Simulation summary

MgCdHg2Se4 [I-42m] by GGA-PBEsol => enthalpy of formation -0.53 eV per atom